crystal & system & method & remark & result \\
\hline
wurtzite AlN with 8.33% Yb on the cation sublattice & zero external stress, random alloy modelled by one Al$_{44}$Yb$_{4}$N$_{48}$ SQS, no domain walls & PBEsol & the same calculation in r2SCAN+rVV10 missed its lab check & d33 piezoelectric coefficient 8.6 pm/V; d31 piezoelectric coefficient -3.5 pm/V; d15 piezoelectric coefficient -3.3 pm/V; d33,f (clamped film, along c) 5.94 pm/V \\
wurtzite Al0.67Sc0.33N with Mg on 2.08% of the cation sites and Hf on 2.08% of the cation sites & stress-free, one quasi-random Al30Sc16HfMgN48 cell, single domain & r2SCAN & the same calculation in r2SCAN+rVV10 missed its lab check & d33 piezoelectric coefficient 22.8 pm/V; d31 piezoelectric coefficient -8.1 pm/V; d15 piezoelectric coefficient -2.2 pm/V; d33,f (clamped film, along c) 12.29 pm/V \\
polar orthorhombic ZrO$_{2}$ (space group 29) with cation-site B at 6.25% and compensating O vacancies on 1.56% of the O sublattice & no applied stress, random alloy modelled by one Zr$_{30}$B$_{2}$O$_{63}$ SQS, single-domain, axis convention: 1 the longest axis, 3 parallel to P on the fluorite-referenced branch & r2SCAN+rVV10 & not checked against measurements & d33 piezoelectric coefficient -0.3 pm/V; d31 piezoelectric coefficient -1.4 pm/V; d32 piezoelectric coefficient -3.3 pm/V; d15 piezoelectric coefficient -1.9 pm/V; d24 piezoelectric coefficient 9.2 pm/V; d33,f (clamped film, along c) -1.96 pm/V \\
wurtzite ZnO:Y with 8.33% cation-site substitution and 4.17% of cation sites vacant for charge compensation & zero external stress, random alloy modelled by one Zn$_{42}$Y$_{4}$O$_{48}$ SQS, no domain walls & r2SCAN & the same calculation in r2SCAN+rVV10 missed its lab check; uncertain, as one strain is very soft; functionals disagree widely & d33 piezoelectric coefficient 12.5 pm/V \\
wurtzite AlN with 4.17% Sb on the cation sublattice & zero external stress, random alloy modelled by one Al$_{46}$Sb$_{2}$N$_{48}$ SQS, no domain walls & LDA & the same calculation in r2SCAN+rVV10 missed its lab check & d33 piezoelectric coefficient 4.6 pm/V; d31 piezoelectric coefficient -2.0 pm/V; d15 piezoelectric coefficient -2.4 pm/V; d33,f (clamped film, along c) 3.38 pm/V \\
Li/Y co-substituted wurtzite ZnO with cation-site fractions of 16.7% Li and 16.7% Y & zero external stress, random alloy modelled by one Zn$_{32}$Li$_{8}$Y$_{8}$O$_{48}$ SQS, no domain walls & r2SCAN & the same calculation in r2SCAN+rVV10 missed its lab check & d33 piezoelectric coefficient 20.7 pm/V; d31 piezoelectric coefficient -9.1 pm/V; d15 piezoelectric coefficient -10.4 pm/V; d33,f (clamped film, along c) 10.56 pm/V \\
La,Ta-codoped polar orthorhombic Hf$_{0.5}$Zr$_{0.5}$O$_{2}$ (Pca2₁) with 12.5% La and 12.5% Ta on the cation sites & no applied stress, random alloy modelled by one Hf$_{12}$Zr$_{12}$La$_{4}$Ta$_{4}$O$_{64}$ SQS, single-domain, axis convention: 1 the longest axis, 3 parallel to P on the fluorite-referenced branch & LDA & not checked against measurements; uncertain, as one strain is very soft & d33 piezoelectric coefficient -4.2 pm/V; d31 piezoelectric coefficient -8.7 pm/V; d32 piezoelectric coefficient -0.8 pm/V; d15 piezoelectric coefficient -1.1 pm/V; d24 piezoelectric coefficient 18.6 pm/V \\
Mg/Ti co-substituted wurtzite GaN with cation-site fractions of 16.7% Mg and 16.7% Ti & zero external stress, random alloy modelled by one Ga$_{32}$Mg$_{8}$Ti$_{8}$N$_{48}$ SQS, no domain walls & r2SCAN+rVV10 & this method missed its lab check & d33 piezoelectric coefficient 5.9 pm/V; d31 piezoelectric coefficient -2.5 pm/V; d15 piezoelectric coefficient -2.9 pm/V; d33,f (clamped film, along c) 3.96 pm/V \\